{"formula": "bare Mo(110) versus α-cristobalite SiO2(101) with 4.9 NH2 per nm²", "case": "initial uptake of MoCl5 after the inhibitor aniline (100 Pa; a layer with a one-molecule gap in each cell wherever it stays), precursor at 10 Pa", "xc": "transition-state theory on r²SCAN+rVV10 (no better than guessing on published processes)", "remark": "this method missed its lab check on sticking probabilities; first steps on ideal surfaces, not a film's selectivity; the slab has a lower form; this approach missed its lab check on selectivity; uptake on Mo(110) may be too high", "log10 of the uptake rate on Mo(110) over that on aminated cristobalite (250 °C)": 0.0, "log10 of the uptake rate on Mo(110) over that on aminated cristobalite (400 °C)": 0.0, "log10 of the uptake rate on Mo(110) over that on aminated cristobalite (550 °C)": 0.1}